- Lu<sub>3</sub>Ru<sub>2</sub>Hg in P4/mmm: r²SCAN 5d orbital population per Lu atom (occupied states) 2.2, occupied Lu 5d band center relative to the Fermi level -2.10 eV, 4f orbital population per Lu atom (occupied states) 14, occupied Lu 4f band center relative to the Fermi level -4.31 eV, 4d orbital population per Ru atom (occupied states) 7.5, occupied Ru 4d band center relative to the Fermi level -1.77 eV